At the HISS level, an O vacancy near the interface of amorphous HfO2 on monolayer WSe2 (2.0 Å into the amorphous HfO2 from interface 1) (remark: one site in one model; a metastable level in HSE06; the same calculation in HSE06 missed its lab check) shows a (+1/0) charge transition level above the VBM of monolayer WSe2 of 1.72 eV.